Computed values

With PBE0-D3(BJ)/SMD//B3LYP-D4 with 12 explicit outer waters, we obtain for the aqueous equilibrium [GeF(OH)4]⁻ + H2O ⇌ [GeF(OH)5]²⁻ + H⁺ (remark: the same calculation in ωB97M-V/SMD missed its lab check; the method's mean absolute error on like measurements is 2.2 log units) a pKa (25 °C) of 11.3.

Calculations on the aqueous equilibrium C4H4O5²⁻ ⇌ C4H3O5³⁻ + H⁺ (ligand, in any protonation state: L-malate) with r2SCAN-D4/SMD//B3LYP-D4 with 12 explicit outer waters (remark: the method's mean absolute error on like measurements is 2.0 log units) yield a pKa (25 °C) of 12.3.

With ωB97M-V/C-PCM//B3LYP-D4 with no outer waters and a literature proton hydration energy, we obtain for the reaction [Ba(OH)(H$_{2}$O)$_{7}$]⁺ ⇌ [Ba(OH)$_{2}$(H$_{2}$O)$_{5}$] + H$_{2}$O + H⁺ in aqueous solution (remark: the same calculation in ωB97M-V/SMD missed its lab check) a pKa (25 °C) of 16.2.

With r2SCAN-D4/SMD//B3LYP-D4 with 12 explicit outer waters, we obtain for the dissociation of [Ce(SO$_{4}$)(H$_{2}$O)$_{7}$]⁺ into [Ce(SO$_{4}$)(OH)(H$_{2}$O)$_{6}$] and H⁺ in aqueous solution (ligand, in any protonation state: sulfate) (remark: the same calculation in ωB97M-V/SMD missed its lab check; the method's mean absolute error on like measurements is 2.6 log units; Ce's f orbital was held fixed, which can move it by several kJ/mol) a pKa (25 °C) of 7.7.

With r2SCAN-D4/SMD//B3LYP-D4 with no outer waters and a literature proton hydration energy, we obtain for [NbO(OH)2(H2O)3]⁺(aq) = [NbO(OH)3(H2O)2](aq) + H⁺(aq) (remark: the same calculation in ωB97M-V/SMD missed its lab check; the method's mean absolute error on like measurements is 4.0 log units) a pKa (25 °C) of -0.4.

With r2SCAN-D4/SMD//B3LYP-D4 with no outer waters and a literature proton hydration energy, we obtain for [PtCl(H2O)3]⁺(aq) = [PtCl(OH)(H2O)2](aq) + H⁺(aq) (remark: the same calculation in ωB97M-V/SMD missed its lab check; the method's mean absolute error on like measurements is 4.0 log units) a pKa (25 °C) of -0.5.

Calculations on the aqueous equilibrium [Y(OH)2(H2O)5]⁺ ⇌ [Y(OH)3(H2O)4] + H⁺ with PBE0-D3(BJ)/SMD//B3LYP-D4 with 12 explicit outer waters (remark: the same calculation in ωB97M-V/SMD missed its lab check; the method's mean absolute error on like measurements is 2.2 log units) yield a pKa (25 °C) of 9.1.

Calculations on the aqueous-phase deprotonation reaction C$_{2}$H$_{9}$N$_{2}$⁺ → C$_{2}$H$_{8}$N$_{2}$ + H⁺ (ligand, in any protonation state: ethylenediamine) with DLPNO-CCSD(T)/CBS//B3LYP-D4 plus ωB97M-V/SMD solvation with no outer waters and a literature proton hydration energy (remark: the same calculation in ωB97M-V/SMD missed its lab check; the method's mean absolute error on like measurements is 3.2 log units) yield a pKa (25 °C) of 10.3.

With ωB97M-V/SMD//B3LYP-D4 with 12 explicit outer waters plus a DLPNO-CCSD(T) correction found without them, we obtain for the aqueous-phase conversion of [CrO$_{2}$(O$_{2}$)(OH)]⁻ to [CrO$_{3}$(O$_{2}$)]²⁻ with release of H⁺ (ligand, in any protonation state: peroxide) (remark: the same calculation in ωB97M-V/SMD missed its lab check; the method's mean absolute error on like measurements is 1.9 log units; a large T1 diagnostic) a pKa (25 °C) of 15.0.

Calculations on [WO(C$_{6}$H$_{4}$O$_{2}$)(OH)$_{2}$(H$_{2}$O)] = [WO$_{2}$(C$_{6}$H$_{4}$O$_{2}$)(OH)(H$_{2}$O)]⁻ + H⁺ in aqueous solution (ligand, in any protonation state: catecholate) with PBE0-D3(BJ)/SMD//B3LYP-D4 with 12 explicit outer waters (remark: the same calculation in ωB97M-V/SMD missed its lab check; the method's mean absolute error on like measurements is 2.2 log units) yield a pKa (25 °C) of 1.0.

With ωB97M-V/C-PCM//B3LYP-D4 with no outer waters and a literature proton hydration energy, we obtain for the proton dissociation step [Mn(H$_{2}$O)$_{6}$]^2+ <=> [Mn(OH)(H$_{2}$O)$_{5}$]^+ + H^+ in water (remark: the same calculation in ωB97M-V/SMD missed its lab check) a pKa (25 °C) of 6.8.

Calculations on the aqueous equilibrium [CdCl2(H2O)4] ⇌ [CdCl2(OH)(H2O)2]⁻ + H2O + H⁺ with ωB97M-V/SMD//B3LYP-D4 with no outer waters and a literature proton hydration energy (remark: this method missed its lab check; the method's mean absolute error on like measurements is 4.1 log units) yield a pKa (25 °C) of 9.7 and a standard reaction free energy ΔG° at 25 °C of 55.2 kJ/mol.

With ωB97M-V/SMD//B3LYP-D4 with 12 explicit outer waters, we obtain for the proton dissociation step [Ru(NH$_{2}$OH)(H$_{2}$O)$_{5}$]^2+ <=> [Ru(NH$_{2}$OH)(OH)(H$_{2}$O)$_{4}$]^+ + H^+ in water (ligand, in any protonation state: hydroxylamine) (remark: this method missed its lab check; the method's mean absolute error on like measurements is 1.6 log units) a pKa (25 °C) of 7.5 and a standard reaction free energy ΔG° at 25 °C of 42.9 kJ/mol.

With r2SCAN-D4/SMD//B3LYP-D4 with 12 explicit outer waters, we obtain for the aqueous equilibrium [Sn(OH)(H2O)3]⁺ ⇌ [Sn(OH)2(H2O)] + H2O + H⁺ (remark: the same calculation in ωB97M-V/SMD missed its lab check; the method's mean absolute error on like measurements is 2.6 log units) a pKa (25 °C) of 4.2.

Calculations on [PtCl3(H2O)]⁻ = [PtCl3(OH)]²⁻ + H⁺ (aqueous) with DLPNO-CCSD(T)/CBS//B3LYP-D4 plus ωB97M-V/SMD solvation with no outer waters and a literature proton hydration energy (remark: the same calculation in ωB97M-V/SMD missed its lab check; the method's mean absolute error on like measurements is 4.4 log units) yield a pKa (25 °C) of 10.7.

Calculations on the loss of H⁺ and 2 H$_{2}$O from [MoO$_{2}$(C$_{2}$H$_{3}$O$_{2}$)(OH)(H$_{2}$O)$_{2}$] to form [MoO$_{3}$(C$_{2}$H$_{3}$O$_{2}$)]⁻ in water (ligand, in any protonation state: acetate) with LC-ωPBE-D3(BJ)/SMD//B3LYP-D4 with no outer waters and a literature proton hydration energy (remark: the same calculation in ωB97M-V/SMD missed its lab check; the method's mean absolute error on like measurements is 4.1 log units) yield a pKa (25 °C) of -0.6.

Calculations on the dissociation of [Ti(OH)$_{3}$(H$_{2}$O)$_{3}$]⁺ into [Ti(OH)$_{4}$(H$_{2}$O)$_{2}$] and H⁺ in aqueous solution with LC-ωPBE-D3(BJ)/SMD//B3LYP-D4 with no outer waters and a literature proton hydration energy (remark: the same calculation in ωB97M-V/SMD missed its lab check; the method's mean absolute error on like measurements is 4.1 log units) yield a pKa (25 °C) of 5.5.

With LC-ωPBE-D3(BJ)/SMD//B3LYP-D4 with no outer waters and a literature proton hydration energy, we obtain for the aqueous-phase conversion of [VOF$_{4}$(H$_{2}$O)]⁻ to [VOF$_{4}$(OH)]²⁻ with release of H⁺ (remark: the same calculation in ωB97M-V/SMD missed its lab check; the method's mean absolute error on like measurements is 4.1 log units) a pKa (25 °C) of 15.5.

With ωB97M-V/SMD//B3LYP-D4 with no outer waters and a literature proton hydration energy, we obtain for [HfF$_{3}$(OH)(H$_{2}$O)$_{2}$] = [HfF$_{3}$(OH)$_{2}$(H$_{2}$O)]⁻ + H⁺ in aqueous solution (remark: this method missed its lab check; the method's mean absolute error on like measurements is 4.1 log units) a pKa (25 °C) of 3.8 and a standard reaction free energy ΔG° at 25 °C of 21.9 kJ/mol.

With PBE0-D3(BJ)/SMD//B3LYP-D4 with no outer waters and a literature proton hydration energy, we obtain for the aqueous equilibrium [TaCl2(OH)3(H2O)] ⇌ [TaCl2(OH)4]⁻ + H⁺ (remark: the same calculation in ωB97M-V/SMD missed its lab check; the method's mean absolute error on like measurements is 4.1 log units) a pKa (25 °C) of 1.6.

Calculations on the aqueous equilibrium [Ge(OH)2(H2O)] ⇌ [Ge(OH)3]⁻ + H⁺ with PBE0-D3(BJ)/SMD//B3LYP-D4 with no outer waters and a literature proton hydration energy (remark: the same calculation in ωB97M-V/SMD missed its lab check; the method's mean absolute error on like measurements is 4.1 log units) yield a pKa (25 °C) of 7.3.

With ωB97M-V/C-PCM//B3LYP-D4 with no outer waters and a literature proton hydration energy, we obtain for the proton dissociation step [In(C$_{2}$H$_{7}$O$_{7}$P$_{2}$)(H$_{2}$O)$_{4}$]^2+ <=> [In(C$_{2}$H$_{6}$O$_{7}$P$_{2}$)(H$_{2}$O)$_{4}$]^+ + H^+ in water (ligand, in any protonation state: 1-hydroxyethane-1,1-diphosphonate) (remark: the same calculation in ωB97M-V/SMD missed its lab check) a pKa (25 °C) of -9.4.

Calculations on the aqueous equilibrium C2H8NO⁺ ⇌ C2H7NO + H⁺ (ligand, in any protonation state: ethanolamine) with ωB97M-V/SMD//B3LYP-D4 with 12 explicit outer waters plus a DLPNO-CCSD(T) correction found without them (remark: the method's mean absolute error on like measurements is 1.0 log units) yield a pKa (25 °C) of 9.7.

Calculations on the proton dissociation step [CrCl(H$_{2}$O)$_{5}$]^2+ <=> [CrCl(OH)(H$_{2}$O)$_{4}$]^+ + H^+ in water with PBE0-D3(BJ)/SMD//B3LYP-D4 with 12 explicit outer waters (remark: the same calculation in ωB97M-V/SMD missed its lab check; the method's mean absolute error on like measurements is 2.2 log units) yield a pKa (25 °C) of 3.1.